Calculated properties

[r2SCAN+U] Ba3 Fe1 Ge5 O14 (C2, #5): Fe-site Vzz = 18.0 ×10²¹ V/m², Fe quadrupolar asymmetry parameter ηQ = 0.05
[DFT-r2SCAN] ullmannite NiSbS: Ni-site Vzz = -0.14 ×10²¹ V/m², Ni quadrupolar asymmetry parameter ηQ = 0.00, size of the Ni NMR quadrupolar coupling CQ = 0.553 MHz, highest-frequency Ni NQR line = 0.277 MHz, Sb-site Vzz = 31.5 ×10²¹ V/m², Sb quadrupolar asymmetry parameter ηQ = 0.00
[DFT-r2SCAN] Ag2 Fe1 La8 (C2/m, #12): Fe-site Vzz = -3.50 ×10²¹ V/m², Fe quadrupolar asymmetry parameter ηQ = 0.31, Ag-site Vzz = 7.91 ×10²¹ V/m², Ag quadrupolar asymmetry parameter ηQ = 0.75
[DFT-r2SCAN] Pd1 Rh4 Ru1 (P4/mmm, #123): Ru-site Vzz = -1.17 ×10²¹ V/m², Ru quadrupolar asymmetry parameter ηQ = 0.00, size of the Ru NMR quadrupolar coupling CQ = 13.0 MHz, highest-frequency Ru NQR line = 3.89 MHz, Pd-site Vzz = 1.83 ×10²¹ V/m², Pd quadrupolar asymmetry parameter ηQ = 0.00
[DFT-r2SCAN] Ag1 Mn2 Zn9 (P4/mmm, #123): Mn-site Vzz = 0.75 ×10²¹ V/m², Mn quadrupolar asymmetry parameter ηQ = 0.00, size of the Mn NMR quadrupolar coupling CQ = 5.99 MHz, highest-frequency Mn NQR line = 1.80 MHz, Ag-site Vzz = -1.52 ×10²¹ V/m², Ag quadrupolar asymmetry parameter ηQ = 0.00
[DFT-r2SCAN] Tb1 Zn2 (Imma, #74): Zn-site Vzz = 4.74 ×10²¹ V/m², Zn quadrupolar asymmetry parameter ηQ = 0.04, size of the Zn NMR quadrupolar coupling CQ = 14.0 MHz, highest-frequency Zn NQR line = 4.19 MHz
[r2SCAN+rVV10] Ag2 Br6 Ge1 Sn1 (R3, #146): Sn-site Vzz = -4.64 ×10²¹ V/m², Sn quadrupolar asymmetry parameter ηQ = 0.00, Ge-site Vzz = -3.05 ×10²¹ V/m², Ge quadrupolar asymmetry parameter ηQ = 0.00, size of the Ge NMR quadrupolar coupling CQ = 14.4 MHz, highest-frequency Ge NQR line = 2.41 MHz
[r2SCAN+rVV10] C₂₄H₁₆Cl₂Cu₂N₂O₂ (P1̄, #2): N-site Vzz = -5.28 ×10²¹ V/m², N quadrupolar asymmetry parameter ηQ = 0.33, size of the N NMR quadrupolar coupling CQ = 2.61 MHz, highest-frequency N NQR line = 2.18 MHz, Cu-site Vzz = 8.73 ×10²¹ V/m², Cu quadrupolar asymmetry parameter ηQ = 0.77
[r2SCAN+rVV10] Nb2PtS6 (C2/m): Nb-site Vzz = -4.84 ×10²¹ V/m², Nb quadrupolar asymmetry parameter ηQ = 0.82, size of the Nb NMR quadrupolar coupling CQ = 37.4 MHz, highest-frequency Nb NQR line = 5.88 MHz
[DFT-r2SCAN] Ag1 C1 Cr1 Y2 (P4/mmm, #123): Ag-site Vzz = 5.59 ×10²¹ V/m², Ag quadrupolar asymmetry parameter ηQ = 0.00, C-site Vzz = -2.75 ×10²¹ V/m², C quadrupolar asymmetry parameter ηQ = 0.00
[DFT-r2SCAN] Hg2 Mo1 O6 Se1 (Pbcm, #57): Mo-site Vzz = 4.48 ×10²¹ V/m², Mo quadrupolar asymmetry parameter ηQ = 0.26, size of the Mo NMR quadrupolar coupling CQ = 2.39 MHz, highest-frequency Mo NQR line = 0.706 MHz, Se-site Vzz = -34.9 ×10²¹ V/m², Se quadrupolar asymmetry parameter ηQ = 0.06
[r2SCAN+rVV10] Al1 Ce1 S4 Tl1 (P2₁/m, #11): Tl-site Vzz = 5.80 ×10²¹ V/m², Tl quadrupolar asymmetry parameter ηQ = 0.78, Al-site Vzz = -1.38 ×10²¹ V/m², Al quadrupolar asymmetry parameter ηQ = 0.18, size of the Al NMR quadrupolar coupling CQ = 4.88 MHz, highest-frequency Al NQR line = 1.45 MHz